Q: What does GGA-PBEsol give for Cd1 S1 Te2 Zn2 in C222, no. 21 (+2% biaxial (001) strain at constant perpendicular cell length)?
A: The electronic DOS in a window of about ±0.2 eV centered on the Fermi energy is 0.025 states/eV per atom, the energy difference ΔE with respect to the unstrained lattice is 7.132 meV per atom and the half-trace of the in-plane stress tensor (compression negative) is 2.278 GPa.

Task: estimate the DFT-LDA result for L12 PtCo3.
Answer: electronic DOS in a window of about ±0.2 eV centered on the Fermi energy 1.262 states/eV per atom, DOS spin polarization near EF -51.18 %, maximum atom-resolved spin moment 1.604 μB, MCA energy (positive for easy-axis anisotropy) 0.000 meV per atom, MCA energy density (+ easy axis, − easy plane) 0.000 MJ/m³ and M_orb for the most magnetic atomic species 0.074 μB
In experiments on PtCo3 (hexagonal, P63/mmc), the magnetic anisotropy constant is 2 MJ/m³.

Q: What does AM05 give for Ca1 La3 Te4 in Cmmm, no. 65 (at the lattice parameters of SrLa3Te4)?
A: The electronic DOS in a window of about ±0.2 eV centered on the Fermi energy is 0.603 states/eV per atom.

Q: What does GGA-PBEsol give for Rh1 Ti2 in I4/mmm, no. 139 (pressurized to 10 GPa)?
A: The electronic DOS in a window of about ±0.2 eV centered on the Fermi energy is 0.426 states/eV per atom and the ⟨vF⟩ is 4.595 10⁵ m/s.